DFT results

We ran HSE06//r2SCAN+rVV10 on restructured a-Al₂O₃ with OH groups after adsorption of 7.2 HF molecules per nm² (surface area of 1.11 nm² per cell) (remark: a rebuilt layer, which a real surface needn't reach; one patch of a glass that a learned potential made) and found that its highest occupied energy level in the top half of the slab with respect to vacuum is -8.82 eV and its conduction band minimum of the slab's upper half relative to vacuum is -2.23 eV.